Simulation summary

Task: estimate the r²SCAN result for C1 Zn3 in R-3m, rhombohedral.
Answer: volume 13.6 Å³/atom

Task: estimate the LDA result for Ge4 N3 P5 in R3, rhombohedral.
Answer: volume 13.6 Å³/atom

Task: estimate the MACE-MPA-0 (machine-learned potential) result for Pt1 Ta7 in I4/mmm, tetragonal.
Answer: volume 17.8 Å³/atom

Q: What does r²SCAN give for Nb2 Pt1 in I4/mcm, tetragonal?
A: The volume is 17.7 Å³/atom.